{"formula": "SrMnSn", "sg": "P4/nmm", "xc": "r²SCAN+rVV10", "crystal density [g/cm³]": 5.24, "E_hull (compound itself excluded from the hull) [meV atom⁻¹]": -7, "cohesive energy Ec [eV atom⁻¹]": 3.51, "total density of states (TDOS) at EF [per eV per atom]": 0.00}
{"formula": "NiAs2", "sg": "C2/c", "xc": "r²SCAN+rVV10", "static εr": 29}